Relaxed structures from a DFT study of N2O adsorbed on Ru(0001) precovered with 4.9 C2H5 per nm²

They can include metastable forms and reference structures, such as a clean host or a free molecule. Learned potentials proposed many of the starting structures, and made any amorphous part.

A slab (C10H25N2ORu64), relaxed in rev-vdW-DF2 with the first 32 atoms held:
102
Lattice="10.8425 0 0 -5.4212 9.3898 0 0 0 25" pbc="T T F"
Ru 0 1.565 6
Ru 2.711 1.565 6
Ru 5.421 1.565 6
Ru 8.132 1.565 6
Ru -1.355 3.912 6
Ru 1.355 3.912 6
Ru 4.066 3.912 6
Ru 6.777 3.912 6
Ru -2.711 6.26 6
Ru 0 6.26 6
Ru 2.711 6.26 6
Ru 5.421 6.26 6
Ru -4.066 8.607 6
Ru -1.355 8.607 6
Ru 1.355 8.607 6
Ru 4.066 8.607 6
Ru 1.355 0.783 8.138
Ru 4.066 0.783 8.138
Ru 6.777 0.783 8.138
Ru 9.487 0.783 8.138
Ru 0 3.13 8.138
Ru 2.711 3.13 8.138
Ru 5.421 3.13 8.138
Ru 8.132 3.13 8.138
Ru -1.355 5.477 8.138
Ru 1.355 5.477 8.138
Ru 4.066 5.477 8.138
Ru 6.777 5.477 8.138
Ru -2.711 7.825 8.138
Ru 0 7.825 8.138
Ru 2.711 7.825 8.138
Ru 5.421 7.825 8.138
Ru 5.422 1.555 10.21
Ru 5.432 6.278 10.249
Ru 0.013 1.557 10.286
Ru 2.7 1.559 10.278
Ru 8.108 1.558 10.293
Ru -1.348 3.904 10.272
Ru 1.369 3.901 10.286
Ru 4.059 3.914 10.264
Ru 6.807 3.897 10.266
Ru 0.032 6.24 10.259
Ru 2.71 6.247 10.269
Ru -2.697 6.258 10.28
Ru -4.065 8.612 10.265
Ru -1.339 8.594 10.254
Ru 1.341 8.636 10.292
Ru 4.096 8.606 10.253
Ru 4.044 0.748 12.304
Ru 9.488 0.772 12.32
Ru 0.016 3.116 12.331
Ru 5.443 3.153 12.292
Ru -1.314 5.479 12.311
Ru 4.075 5.493 12.304
Ru 6.768 5.492 12.31
Ru -2.69 7.843 12.315
Ru 0.004 7.761 12.344
Ru 2.704 7.856 12.299
Ru 1.382 0.737 12.398
Ru 2.775 3.114 12.412
Ru 8.206 3.175 12.386
Ru 1.332 5.499 12.365
Ru 5.441 7.75 12.386
Ru 6.835 0.766 12.521
N 5.24 1.604 13.632
H 4.468 5.556 14.143
C 5.362 6.314 14.072
H 2.784 8.203 14.145
C 2.555 9.355 14.14
H 6.253 5.587 14.204
C 0.304 6.191 14.157
H 9.03 0.401 14.264
N 4.931 2.75 14.333
H 0.066 7.315 14.276
O 3.564 2.954 14.364
H -0.703 5.727 14.37
C 1.479 0.583 14.546
H -0.158 3.3 14.463
C 8.461 3.512 14.503
H -2.743 8.108 14.623
H -2.541 4.583 14.718
H 0.493 0.212 14.87
H 1.591 1.618 14.902
H 7.601 2.987 14.948
H 3.573 0.209 15.026
C -1.059 3.053 15.099
C -2.829 9.112 15.122
H -1.014 1.971 15.273
H 2.148 6.426 15.312
H 1.493 4.789 15.359
C 1.213 5.851 15.356
C 7.298 0.15 15.507
C 5.267 6.98 15.455
H 4.432 7.694 15.499
H 0.888 9.057 15.513
H 7.142 1.215 15.725
H 6.189 7.523 15.69
H -0.833 3.555 16.06
H 5.108 6.222 16.241
H -2.989 8.891 16.197
H 0.71 6.083 16.313
H 2.481 9.104 16.322

A slab (C10H25N2ORu64), relaxed in rev-vdW-DF2 with the first 32 atoms held:
102
Lattice="10.8425 0 0 -5.4212 9.3898 0 0 0 25" pbc="T T F"
Ru 0 1.565 6
Ru 2.711 1.565 6
Ru 5.421 1.565 6
Ru 8.132 1.565 6
Ru -1.355 3.912 6
Ru 1.355 3.912 6
Ru 4.066 3.912 6
Ru 6.777 3.912 6
Ru -2.711 6.26 6
Ru 0 6.26 6
Ru 2.711 6.26 6
Ru 5.421 6.26 6
Ru -4.066 8.607 6
Ru -1.355 8.607 6
Ru 1.355 8.607 6
Ru 4.066 8.607 6
Ru 1.355 0.783 8.138
Ru 4.066 0.783 8.138
Ru 6.777 0.783 8.138
Ru 9.487 0.783 8.138
Ru 0 3.13 8.138
Ru 2.711 3.13 8.138
Ru 5.421 3.13 8.138
Ru 8.132 3.13 8.138
Ru -1.355 5.477 8.138
Ru 1.355 5.477 8.138
Ru 4.066 5.477 8.138
Ru 6.777 5.477 8.138
Ru -2.711 7.825 8.138
Ru 0 7.825 8.138
Ru 2.711 7.825 8.138
Ru 5.421 7.825 8.138
Ru 5.421 1.55 10.22
Ru 5.452 6.249 10.241
Ru 0.014 1.565 10.267
Ru 2.696 1.561 10.288
Ru 8.108 1.551 10.275
Ru -1.347 3.906 10.257
Ru 1.369 3.908 10.285
Ru 4.06 3.911 10.263
Ru 6.808 3.904 10.254
Ru 0.021 6.241 10.278
Ru 2.701 6.248 10.287
Ru -2.696 6.254 10.272
Ru -4.061 8.622 10.273
Ru -1.331 8.585 10.267
Ru 1.348 8.628 10.302
Ru 4.085 8.611 10.262
Ru 4.053 0.754 12.308
Ru 9.488 0.794 12.315
Ru 0.032 3.113 12.325
Ru 5.453 3.167 12.296
Ru -1.352 5.433 12.335
Ru 4.102 5.476 12.296
Ru 6.729 5.51 12.348
Ru 0.007 7.768 12.346
Ru 2.705 7.85 12.302
Ru 5.438 7.795 12.311
Ru -2.712 7.854 12.332
Ru 1.415 0.725 12.388
Ru 2.783 3.115 12.415
Ru 8.219 3.193 12.365
Ru 1.377 5.511 12.393
Ru 6.865 0.776 12.518
N 5.277 1.608 13.613
C 5.564 6.15 14.067
C 8.087 0.149 14.166
H 9.195 0.503 14.195
C -1.906 4.007 14.233
H 4.504 5.692 14.181
H 5.341 7.288 14.173
N 4.946 2.742 14.33
H -1.681 5.135 14.266
H -2.878 8.206 14.269
H 2.792 8.408 14.286
C -3.2 9.321 14.251
O 3.573 2.927 14.364
H 0.164 3.09 14.371
H 3.15 0.458 14.538
C 1.461 5.888 14.53
H 0.26 7.777 14.465
H 8.005 3.984 14.822
H 2.478 6.237 14.768
C -0.783 3.28 14.963
H 1.379 4.894 14.99
C 0.438 6.86 15.105
H -5.167 9.05 15.233
H -1.109 2.294 15.316
H -0.549 6.406 15.261
C 1.244 0.098 15.424
C 6.193 5.792 15.422
C 7.527 0.647 15.509
H 7.457 1.743 15.515
H 6.205 4.699 15.539
H 7.22 6.179 15.499
H 1.105 1.17 15.626
H 6.512 0.261 15.673
H -0.414 3.856 15.832
H 0.765 7.291 16.07
H 5.605 6.212 16.258
H -3.771 9.028 16.343
H 8.161 0.326 16.355

A slab (C10H25N2ORu64), relaxed in rev-vdW-DF2 with the first 32 atoms held:
102
Lattice="10.8425 0 0 -5.4212 9.3898 0 0 0 25" pbc="T T F"
Ru 0 1.565 6
Ru 2.711 1.565 6
Ru 5.421 1.565 6
Ru 8.132 1.565 6
Ru -1.355 3.912 6
Ru 1.355 3.912 6
Ru 4.066 3.912 6
Ru 6.777 3.912 6
Ru -2.711 6.26 6
Ru 0 6.26 6
Ru 2.711 6.26 6
Ru 5.421 6.26 6
Ru -4.066 8.607 6
Ru -1.355 8.607 6
Ru 1.355 8.607 6
Ru 4.066 8.607 6
Ru 1.355 0.783 8.138
Ru 4.066 0.783 8.138
Ru 6.777 0.783 8.138
Ru 9.487 0.783 8.138
Ru 0 3.13 8.138
Ru 2.711 3.13 8.138
Ru 5.421 3.13 8.138
Ru 8.132 3.13 8.138
Ru -1.355 5.477 8.138
Ru 1.355 5.477 8.138
Ru 4.066 5.477 8.138
Ru 6.777 5.477 8.138
Ru -2.711 7.825 8.138
Ru 0 7.825 8.138
Ru 2.711 7.825 8.138
Ru 5.421 7.825 8.138
Ru 5.429 1.571 10.239
Ru 6.779 3.911 10.249
Ru 0.016 6.237 10.24
Ru -1.367 8.595 10.249
Ru 2.715 1.546 10.262
Ru 0.004 1.581 10.277
Ru 8.123 1.569 10.283
Ru -1.327 3.903 10.283
Ru 1.354 3.909 10.286
Ru 4.102 3.906 10.273
Ru -2.71 6.273 10.27
Ru 2.693 6.262 10.262
Ru 5.435 6.261 10.276
Ru -4.053 8.606 10.258
Ru 1.377 8.603 10.277
Ru 4.06 8.593 10.261
Ru 4.068 0.749 12.337
Ru 9.482 0.744 12.315
Ru 1.35 0.752 12.332
Ru 2.747 3.088 12.318
Ru 8.143 3.137 12.322
Ru -1.336 5.482 12.318
Ru 4.027 5.542 12.321
Ru 6.773 5.467 12.328
Ru 0.009 7.793 12.292
Ru 5.451 7.816 12.306
Ru 6.728 0.783 12.357
Ru 0.043 3.072 12.405
Ru 1.437 5.447 12.376
Ru -2.619 7.78 12.373
Ru 2.776 7.896 12.384
Ru 5.48 3.238 12.502
N 4.331 2.201 13.769
C -1.445 7.106 14.075
H 9.178 0.551 14.227
C 2.487 5.159 14.242
H 6.58 5.38 14.215
H -1.257 5.968 14.216
H -0.38 7.532 14.212
C 3.452 8.826 14.248
H 1.187 0.653 14.348
O 6.074 0.861 14.338
H 8.359 3.355 14.316
C 6.3 4.248 14.265
H 3.593 5.484 14.261
N 4.703 1.096 14.42
C 0.171 2.656 14.533
H 2.551 4.093 14.534
H 5.476 7.921 14.513
H 2.506 8.927 14.807
H -0.835 2.375 14.874
H 5.423 4.315 14.929
C 1.171 1.601 14.983
H 2.205 1.962 15.031
C 7.45 3.538 14.965
H 0.405 3.627 14.994
C 4.521 8.106 15.069
H 1.754 7.005 15.2
H 7.14 2.559 15.353
C 1.811 5.926 15.39
H -3.191 7.115 15.398
H 4.172 7.126 15.419
C -2.174 7.534 15.362
H -2.238 8.63 15.409
H 0.782 5.564 15.532
H 7.877 4.154 15.78
H 0.914 1.176 15.972
H 4.82 8.695 15.955
H 2.345 5.767 16.345
H -1.627 7.188 16.258

A slab (C10H25N2ORu64), relaxed in rev-vdW-DF2 with the first 32 atoms held:
102
Lattice="10.8425 0 0 -5.4212 9.3898 0 0 0 25" pbc="T T F"
Ru 0 1.565 6
Ru 2.711 1.565 6
Ru 5.421 1.565 6
Ru 8.132 1.565 6
Ru -1.355 3.912 6
Ru 1.355 3.912 6
Ru 4.066 3.912 6
Ru 6.777 3.912 6
Ru -2.711 6.26 6
Ru 0 6.26 6
Ru 2.711 6.26 6
Ru 5.421 6.26 6
Ru -4.066 8.607 6
Ru -1.355 8.607 6
Ru 1.355 8.607 6
Ru 4.066 8.607 6
Ru 1.355 0.783 8.138
Ru 4.066 0.783 8.138
Ru 6.777 0.783 8.138
Ru 9.487 0.783 8.138
Ru 0 3.13 8.138
Ru 2.711 3.13 8.138
Ru 5.421 3.13 8.138
Ru 8.132 3.13 8.138
Ru -1.355 5.477 8.138
Ru 1.355 5.477 8.138
Ru 4.066 5.477 8.138
Ru 6.777 5.477 8.138
Ru -2.711 7.825 8.138
Ru 0 7.825 8.138
Ru 2.711 7.825 8.138
Ru 5.421 7.825 8.138
Ru 2.719 1.564 10.245
Ru 4.067 3.898 10.25
Ru 4.072 8.623 10.244
Ru 0.009 1.574 10.283
Ru 5.416 1.581 10.274
Ru 8.148 1.557 10.258
Ru -1.341 3.913 10.274
Ru 1.365 3.896 10.273
Ru 6.767 3.912 10.265
Ru -2.701 6.25 10.258
Ru -0.012 6.256 10.274
Ru 2.724 6.272 10.269
Ru 5.434 6.264 10.285
Ru -4.052 8.601 10.282
Ru -1.355 8.594 10.266
Ru 1.361 8.601 10.278
Ru 1.36 0.823 12.317
Ru 4.071 0.754 12.344
Ru 6.766 0.755 12.293
Ru -0.005 3.11 12.34
Ru 8.107 3.124 12.329
Ru 4.083 5.443 12.322
Ru 1.367 5.466 12.312
Ru 6.792 5.51 12.324
Ru 0.036 7.831 12.306
Ru 5.425 7.846 12.339
Ru 9.491 0.744 12.379
Ru 5.504 3.148 12.383
Ru 2.716 3.201 12.366
Ru -1.331 5.479 12.386
Ru -2.676 7.893 12.379
Ru 2.712 7.861 12.356
C 2.768 4.518 14.091
C 4.042 8.763 14.077
H 3.994 0.422 14.242
H 7.755 2.938 14.216
C 6.616 3.164 14.247
H 3.655 5.258 14.211
H 3.175 7.997 14.22
H 4.964 8.082 14.245
C -2.169 8.914 14.235
H 1.881 5.219 14.275
C -1.06 5.508 14.539
H 1.419 0.696 14.616
H 0.02 3.57 14.573
H 6.722 5.361 14.572
H -0.284 6.27 14.729
H 6.269 2.266 14.793
H -1.554 8.159 14.753
H -1.995 5.899 14.969
C 6.46 4.417 15.111
C -3.334 9.348 15.121
C -0.668 4.193 15.203
H 3.749 2.984 15.301
C 2.859 3.628 15.346
C 9.371 0.235 15.352
H 8.414 0.777 15.371
H 10.173 0.984 15.387
H 1.982 2.973 15.422
H -1.539 3.556 15.411
H -3.958 8.485 15.396
H 5.424 4.539 15.454
H 2.436 0.45 16.049
H 7.115 4.391 16.003
H -0.125 4.348 16.156
H 2.91 4.238 16.267
H 4.02 9.003 16.264
O 1.812 7.013 16.449
N 1.158 8.008 16.431
N 0.538 8.958 16.4

A slab (C10H25N2ORu64), relaxed in rev-vdW-DF2 with the first 32 atoms held:
102
Lattice="10.8425 0 0 -5.4212 9.3898 0 0 0 25" pbc="T T F"
Ru 0 1.565 6
Ru 2.711 1.565 6
Ru 5.421 1.565 6
Ru 8.132 1.565 6
Ru -1.355 3.912 6
Ru 1.355 3.912 6
Ru 4.066 3.912 6
Ru 6.776 3.912 6
Ru -2.711 6.26 6
Ru 0 6.26 6
Ru 2.711 6.26 6
Ru 5.421 6.26 6
Ru -4.066 8.607 6
Ru -1.355 8.607 6
Ru 1.355 8.607 6
Ru 4.066 8.607 6
Ru 1.355 0.782 8.138
Ru 4.066 0.782 8.138
Ru 6.776 0.782 8.138
Ru 9.487 0.782 8.138
Ru 0 3.13 8.138
Ru 2.711 3.13 8.138
Ru 5.421 3.13 8.138
Ru 8.132 3.13 8.138
Ru -1.355 5.477 8.138
Ru 1.355 5.477 8.138
Ru 4.066 5.477 8.138
Ru 6.776 5.477 8.138
Ru -2.711 7.825 8.138
Ru 0 7.825 8.138
Ru 2.711 7.825 8.138
Ru 5.421 7.825 8.138
Ru 6.785 3.899 10.235
Ru 0.007 1.553 10.255
Ru 2.731 1.575 10.264
Ru 5.441 1.555 10.273
Ru 8.13 1.562 10.274
Ru -1.363 3.914 10.266
Ru 1.381 3.909 10.261
Ru 4.059 3.924 10.251
Ru 0.008 6.244 10.266
Ru 2.708 6.25 10.252
Ru -2.689 6.263 10.268
Ru 5.411 6.266 10.27
Ru -4.048 8.592 10.287
Ru -1.353 8.609 10.271
Ru 1.375 8.616 10.267
Ru 4.077 8.592 10.32
Ru 1.395 0.811 12.316
Ru 4.094 0.78 12.325
Ru 6.773 0.779 12.323
Ru 9.468 0.794 12.343
Ru 5.423 3.112 12.32
Ru -0.027 3.18 12.297
Ru 6.782 5.448 12.293
Ru -1.359 5.484 12.315
Ru 0.011 7.802 12.334
Ru 2.716 7.8 12.344
Ru 2.702 3.078 12.382
Ru 8.201 3.085 12.366
Ru 4.136 5.416 12.375
Ru 1.351 5.538 12.364
Ru -2.753 7.814 12.391
Ru 5.461 7.823 12.366
C 9.341 2.441 14.105
C 5.313 4.739 14.065
C 1.229 6.826 14.115
H 5.484 3.599 14.206
H 6.398 5.12 14.176
H 0.42 7.659 14.209
H 9.548 1.314 14.258
H 1.393 1.395 14.271
C 2.249 2.155 14.288
H -0.464 2.9 14.256
H 2.185 7.409 14.333
C -3.687 7.899 14.344
H 6.043 7.623 14.351
H 3.956 0.746 14.554
H -3.695 8.935 14.705
H 1.767 2.976 14.849
C 3.393 1.546 15.098
H -2.847 6.003 15.101
H -0.053 5.484 15.249
H 7.524 2.469 15.33
C 0.944 5.94 15.342
H 4.137 2.302 15.384
C 8.55 2.866 15.357
H 8.478 3.962 15.412
H 1.676 5.127 15.428
C 4.636 5.171 15.377
H 4.457 6.256 15.395
C -2.986 7.048 15.411
H 3.665 4.668 15.483
H -1.982 7.46 15.601
H 3.033 1.057 16.023
H 9.042 2.512 16.281
H 5.254 4.91 16.256
H 0.967 6.521 16.283
N 6.429 0.1 16.373
H -3.54 7.057 16.368
O 3.262 8.917 16.41
N 2.109 9.21 16.398

A slab (C10H25Ru64), relaxed in rev-vdW-DF2 with the first 32 atoms held:
99
Lattice="10.8425 0 0 -5.4212 9.3898 0 0 0 25" pbc="T T F"
Ru 0 1.565 6
Ru 2.711 1.565 6
Ru 5.421 1.565 6
Ru 8.132 1.565 6
Ru -1.355 3.912 6
Ru 1.355 3.912 6
Ru 4.066 3.912 6
Ru 6.777 3.912 6
Ru -2.711 6.26 6
Ru 0 6.26 6
Ru 2.711 6.26 6
Ru 5.421 6.26 6
Ru -4.066 8.607 6
Ru -1.355 8.607 6
Ru 1.355 8.607 6
Ru 4.066 8.607 6
Ru 1.355 0.783 8.138
Ru 4.066 0.783 8.138
Ru 6.777 0.783 8.138
Ru 9.487 0.783 8.138
Ru 0 3.13 8.138
Ru 2.711 3.13 8.138
Ru 5.421 3.13 8.138
Ru 8.132 3.13 8.138
Ru -1.355 5.477 8.138
Ru 1.355 5.477 8.138
Ru 4.066 5.477 8.138
Ru 6.777 5.477 8.138
Ru -2.711 7.825 8.138
Ru 0 7.825 8.138
Ru 2.711 7.825 8.138
Ru 5.421 7.825 8.138
Ru 5.449 6.251 10.245
Ru 0.012 1.564 10.259
Ru 2.709 1.561 10.282
Ru 5.432 1.568 10.252
Ru 8.121 1.561 10.255
Ru -1.354 3.903 10.259
Ru 1.364 3.908 10.265
Ru 4.069 3.902 10.272
Ru 6.785 3.902 10.255
Ru -2.699 6.249 10.276
Ru 2.71 6.244 10.286
Ru 0.018 6.25 10.278
Ru -4.063 8.62 10.274
Ru -1.329 8.607 10.271
Ru 1.353 8.614 10.274
Ru 4.092 8.609 10.267
Ru 4.072 0.822 12.342
Ru 9.488 0.796 12.316
Ru 0.032 3.118 12.326
Ru 5.441 3.1 12.315
Ru 2.737 3.151 12.319
Ru -1.355 5.426 12.335
Ru 4.098 5.44 12.332
Ru -2.702 7.845 12.317
Ru 0.017 7.811 12.337
Ru 2.705 7.843 12.296
Ru 5.44 7.807 12.333
Ru 1.448 0.757 12.376
Ru 6.862 0.779 12.375
Ru 8.161 3.18 12.379
Ru 1.363 5.513 12.406
Ru 6.716 5.501 12.367
C 2.602 0.07 14.093
C 8.012 0.172 14.115
C 5.54 6.226 14.061
H 9.113 0.513 14.22
C -1.929 4.008 14.233
H -1.656 5.129 14.25
H 4.469 5.796 14.2
H 5.338 7.382 14.17
H -2.634 8.323 14.227
H 3.664 0.491 14.262
H 2.697 8.444 14.303
H 0.11 3.056 14.405
H 0.231 7.863 14.407
C 1.376 5.938 14.538
H 7.99 4.041 14.832
H 2.398 6.252 14.802
C -0.834 3.26 14.988
H 1.229 4.958 15.015
C 0.372 6.953 15.069
H -0.631 6.53 15.218
H 0.799 0.093 15.337
H 7.301 1.854 15.31
H -1.185 2.278 15.331
H 6.268 0.427 15.418
C 1.827 0.484 15.359
C 7.313 0.757 15.359
H 1.771 1.58 15.428
C 6.191 5.896 15.415
H -3.62 6.276 15.462
H 6.215 4.807 15.563
H -0.479 3.829 15.868
H 0.694 7.405 16.027
H 2.323 0.107 16.272
H 7.823 0.451 16.291
H 5.623 6.337 16.254
